r2SCAN+rVV10 gives the BAs(110)/Ag2SO4(111) interface, lattice match 2 a work of separation of 1.11 J/m², a shortest distance across of 1.47 Å and an interface dipole of 0.552 eV.
r2SCAN+rVV10 predicts that the ZnTe(110)/Ca2Ta2O7(110) interface has a work of separation of 0.320 J/m², a shortest distance across of 1.95 Å and an interface dipole of 1.37 eV.
r2SCAN+rVV10 gives the MgI2(0001)/KDyS2(0001) interface a work of separation of 0.175 J/m², a shortest distance across of 3.70 Å and an interface dipole of 0.385 eV.
r2SCAN+rVV10 predicts that the Mg2Si(110)/RbNdO2(10-14) interface has a work of separation of 0.839 J/m², a shortest distance across of 1.96 Å and an interface dipole of 2.74 eV.